DFT results

| Formula | System | Method | Remark | Result |
|---|---|---|---|---|
| β-Si3N4(0001) with 6.0 NH2 and 6.0 NH per nm² | reaction N-H* + SiH2I2 → N-SiHI2* + H2 (first ligand exchange), 1.50 nm² cell | r²SCAN+rVV10 | charges from the smooth valence density | Bader charge of the reacting N atom at the transition state -1.92 e; Bader charge of the reacting Si atom at the transition state 2.48 e |
| Ru(0001) (clean surface) | reaction [C5H5N]* + Ru(tmm)(CO)3 → [C5H5N]Ru(tmm)(CO)2* + CO (Ru(tmm)(CO)3 = tricarbonyl(trimethylenemethane)ruthenium) at a full inhibitor layer of pyridine (bound by pyridine → pyridine*; 2.5 per nm²), 1.57 nm² supercell | r²SCAN+rVV10 | an unconfirmed saddle | Bader charge of the reacting N atom at the transition state -1.10 e; Bader charge of the reacting Ru atom at the transition state 0.85 e; Bader charge of the reacting C atom at the transition state 1.09 e |
| Mo(110) (clean surface) | reaction Mo(NtBu)2(NMe2)2 → Mo(NtBu)(NMe2)2* + NtBu* (Mo(NtBu)2(NMe2)2 = bis(tert-butylimido)bis(dimethylamido)molybdenum) at a full inhibitor layer of bis(dimethylamino)dimethylsilane (bound by SiMe2(NMe2)2 → SiC6H17N2* + ½ H2; 2.0 per nm²), less one molecule per cell,, 1.54 nm² supercell | r²SCAN+rVV10 | an unconfirmed saddle; the inhibitors move aside, over an unknown barrier | Bader charge of the reacting N atom at the transition state -1.29 e |
| AlN(0001) with 75% of the surface Al atoms bearing NH2 and 25% bearing NH3 | reaction Ru(acac)2(CO)2 → Ru(acac)2(CO)* + CO (Ru(acac)2(CO)2 = bis(acetylacetonato)dicarbonylruthenium), 1.00 nm² supercell | r²SCAN+rVV10 | the polar slab has an unscreened field | Bader charge of the reacting N atom at the transition state -1.53 e; Bader charge of the reacting Ru atom at the transition state 1.38 e; Bader charge of the reacting C atom at the transition state 1.19 e |
| OH-terminated amorphous Ta2O5 (4.7 OH nm⁻²) | reaction [C6H5N]H* + MoO2Cl2 → [C6H5N]MoOCl2(OH)* at a full inhibitor layer of aniline (bound by aniline + OH* → C6H6N* + H2O; 3.9 per nm²), 1.27 nm² supercell | r²SCAN+rVV10 | one patch of a glass that a learned potential made; the slab has a lower form | Bader charge of the reacting N atom at the transition state -1.43 e; Bader charge of the reacting H atom at the transition state 0.56 e; Bader charge of the reacting Mo atom at the transition state 2.26 e; Bader charge of the reacting O atom at the transition state -0.97 e |
| bare tetragonal W2N(001), of the β-Mo2N type | reaction aniline → NHPh* + H* (by N-H scission, on the surface's metal atoms), 1.46 nm² supercell | r²SCAN+rVV10 | the slab has a lower form | Bader charge of the reacting N atom at the transition state -1.19 e; Bader charge of the reacting H atom at the transition state 0.04 e |
| Cu2O(100) with 5.6 bridging OH/nm² (model of native copper oxide) | reaction O-H* + Hf(NMe2)4 → O-Hf(NMe2)3* + HNMe2 (Hf(NMe2)4 = tetrakis(dimethylamido)hafnium) at a full inhibitor layer of acetylacetone (enol) (bound by Hacac + OH* → C5H7O2* + H2O; 2.8 per nm²), less one molecule per cell,, 1.43 nm² supercell | r²SCAN+rVV10 | - | Bader charge of the reacting N atom at the transition state -1.24 e |
| bare TiN(100) surface | reaction [C6H6N]* + Ru(C6H6)(chd) → [C6H6N]Ru(C6H6)* + chd (Ru(C6H6)(chd) = (benzene)(1,3-cyclohexadiene)ruthenium) at a full inhibitor layer of aniline (bound by aniline → C6H6N* + ½ H2; 4.5 per nm²), less one molecule per cell,, 1.78 nm² supercell | r²SCAN+rVV10 | an unconfirmed saddle; its electronic state is in doubt | Bader charge of the reacting N atom at the transition state -1.21 e; Bader charge of the reacting Ru atom at the transition state 0.80 e |
| bare Co(0001) | reaction C6H6N* + H2O → aniline + OH* at a full inhibitor layer of aniline (bound by aniline → C6H6N* + ½ H2; 2.0 per nm²), 1.47 nm² cell | r²SCAN+rVV10 | an unconfirmed saddle; the reference surface isn't in its lowest form; the saddle covers only part of the step; the top comes before the co-reactant splits | Bader charge of the reacting N atom at the transition state -1.16 e; Bader charge of the reacting O atom at the transition state -1.21 e; Bader charge of the reacting H atom at the transition state 0.61 e |